Computed values

Task: estimate the BEEF-vdW result for beryllium iron germanide (Be₄FeGe) (space group No. 216).
Answer: Voigt–Reuss–Hill shear modulus 75.86 GPa, aggregate Young's modulus Y (VRH) 193.5 GPa, c11 322.1 GPa, c12 54.40 GPa, c44 50.88 GPa and Poisson's ratio (Voigt–Reuss–Hill average) 0.276

Task: estimate the DFT-r2SCAN result for uranium vanadium carbide (UVC₂) (space group No. 62).
Answer: maximum first-shell C–neighbour separation r_max 2.451 Å

Q: What does TM give for lutetium polonide (space group No. 225)?
A: The density of states within about 0.2 eV of the Fermi energy is 0.649 states/eV per atom and the mean Fermi velocity ⟨vF⟩ is 7.122 10⁵ m/s.

Q: What does DFT-r2SCAN give for vanadium iron arsenide (VFeAs₂) (space group No. 26) (spins parallel)?
A: The theoretical energy band gap is 0.00 eV.

Q: What does LDA (VWN) give for Ir₃CuAl₄ intermetallic (space group No. 10)?
A: The theoretical energy band gap is 0.00 eV.

Q: What does mBJ give for MgB4 (space group Pnma) (+3.6% biaxial strain in the (001) plane)?
A: The mh* (harmonic average over directions) is 0.164 mₑ.

Q: What does DFT-PBEsol give for NdSb₂O₄Cl (space group No. 123)?
A: The density of states within about 0.2 eV of the Fermi energy is 0.777 states/eV per atom, the spin polarisation near the Fermi level is 97.25 %, the Voigt–Reuss–Hill shear modulus is 41.49 GPa, the aggregate Young's modulus Y (VRH) is 107.0 GPa, the c11 is 183.8 GPa and the c12 is 92.85 GPa.

Q: What does DFT-HSE06 give for MgZrCoIn (space group F-43m)?
A: The theoretical energy band gap is 0.74 eV.

Q: What does SCAN+rVV10 give for uranium platinum arsenide (UPtAs₂) (space group No. 129)?
A: The magnetic moment per atom is 0.35 Bohr magnetons per atom.

Q: What does PBEsol+DMFT give for MgCdCoAs2O8 (space group P1) (+1.6% biaxial strain in the (001) plane, other dimensions held)?
A: The maximum dynamically screened moment of a d shell in the paramagnetic state is 2.896 Bohr magnetons and the max. d-shell μ_inst is 2.917 Bohr magnetons.

Q: What does PBEsol+DMFT give for Y2Zr2Rh3 (space group R-3m)?
A: The maximum dynamically screened moment of a d shell in the paramagnetic state is 0.042 Bohr magnetons, the max. d-shell μ_inst is 1.231 Bohr magnetons and the mass enhancement m*/m is 1.022.

Q: What does LDA (VWN) give for Cu₅Zn₄In intermetallic (space group No. 123)?
A: The theoretical energy band gap is 0.00 eV.

Q: What does r²SCAN+D3(BJ) give for CuGaSTe (space group No. 160)?
A: The ΔHf is -0.29 eV per atom.

Q: What does HISS give for LaMnSbO₆ (space group No. 149) (+1% biaxial strain in the (0001) plane)?
A: The magnetic moment per atom is 0.33 Bohr magnetons per atom.

Task: estimate the DFT-PBEsol result for cadmium mercury zinc telluride (Cd₄HgZnTe₆) (space group No. 156) (+3% uniaxial strain along [0001], other dimensions held) (remark: doubtful: the gap is so narrow that the bands may be crossed or inverted).
Answer: theoretical energy band gap 0.13 eV

Q: What does r²SCAN+rVV10 give for rubidium cobalt fluoride (Rb₂CoF₆) (space group No. 225) (-2.4% uniaxial strain along [001])?
A: The magnetic moment per atom is 0.56 Bohr magnetons per atom.